formula  symmetry  theory  remark  formation energy from the elements [eV per atom]  measured
TiMo<sub>3</sub>  Fm-3m  HSE06  -  -0.07  -
ilmenite-type magnesium metagermanate  -  r²SCAN+D3(BJ)  -  -2.45  MgGeO3 (phase not stated): formation enthalpy -1208.3 kJ/mol (298 K)
TaNbMo<sub>8</sub>  Cmmm  vdW-DF3-opt1  -  -0.09  -
Na<sub>2</sub>AuCuTe<sub>2</sub>  P-6m2  vdW-DF  doubtful: it includes the strain energy of another functional's geometry  -0.47  -